- an adatom of Na on free-standing monolayer phosphorene: HSE06 (remark: such sites, shapes and spins missed their lab check) perpendicular height of the Na atom above the sheet's outermost atomic plane for q = 0 2.08 Å, Bader charge on Na (q = 0) 0.86 e, net spin magnetic moment (q = -1) 0.0 μ_B, nearest-neighbour Na–P distance in charge state -1 2.82 Å, perpendicular height of the Na atom above the sheet's outermost atomic plane for q = -1 2.07 Å, Bader charge on Na (q = -1) 0.84 e
- an adatom of Na on free-standing monolayer 2H-MoSe2: HSE06 (remark: such sites, shapes and spins missed their lab check) perpendicular height of the Na atom above the sheet's outermost atomic plane for q = 0 2.13 Å, Bader charge on Na (q = 0) 0.88 e